{"compound": "rock-salt TaC", "space_group": "Fm-3m", "system": "+1.6% biaxial strain in the (001) plane, other dimensions held", "method": "DFT (PBEsol)", "ρ(300 K) [uOhm cm]": 18, "lab value": "unstrained TaC (cubic face-centered, Fm-3m): resistivity 24 μΩ cm"}